Calculated properties

We ran r²SCAN on Mo₃Sb (001) (P4/nmm) and found that its surface energy is 0.12 J/m².

We ran r²SCAN on YZn12 (I4/mmm) and found that its shear modulus is 61 GPa and its Young's modulus is 150 GPa.

We ran r2SCAN+U on AcFeO3 (R-3c) and found that its density is 8.66 g/cm³ and its energy above competing phases is -118 meV/atom.

When Ti₂Ga₂N (P3̄m1) is calculated with r2SCAN+rVV10, the calculated band gap is 0.00 eV.